In$_{3}$Al$_{2}$As$_{4}$Sb (010) [No. 44], 8.5 Å thick film
functional: r2SCAN+D3(BJ)
electron affinity: 3.9 eV

SnO$_{2}$ (001) [No. 62], 16.9 Å thick film
functional: vdW-DF2
electron affinity: 6.8 eV
experimental value: SnO2 (P42/mnm): electron affinity = 4.8 eV

TeP$_{2}$O$_{6}$F$_{2}$ [No. 147], isolated sheet, layer number N = 1
functional: rev-vdW-DF2
electron affinity: 3.8 eV

Li$_{6}$AsSb (11$\bar{2}$0) [No. 187], 6.7 Å thick film
functional: BLYP
electron affinity: 2.6 eV

Hf$_{3}$TiS$_{4}$Se$_{4}$ [No. 6], isolated sheet, layer number N = 1
functional: r2SCAN+rVV10
electron affinity: 5.4 eV

In2SSe2 [C2/m], sheet, 2 layers
functional: rVV10
electron affinity: 5.2 eV

CaPb$_{2}$Te$_{3}$ (010) [No. 71], 6.4 Å thick film
functional: r2SCAN+rVV10
electron affinity: 2.9 eV

BeCdSn$_{2}$As$_{4}$ (100) [No. 82], 11.6 Å thick film
functional: r2SCAN+rVV10
electron affinity: 4.0 eV

CrBO4 [I-4], (100) surface, 4.6 Å film
functional: PBEsol+U
electron affinity: 6.3 eV

MnSbS$_{2}$Cl (010) [No. 62], 3.8 Å thick film
functional: PBEsol
remark: not the ground state
electron affinity: 4.3 eV

Ag$_{2}$SiTe$_{3}$ (010) [No. 9], 19.9 Å thick film
functional: HISS+SOC
electron affinity: 4.4 eV

KBaSb (11$\bar{2}$0) [No. 194], 8.9 Å thick film
functional: MS2
electron affinity: 2.4 eV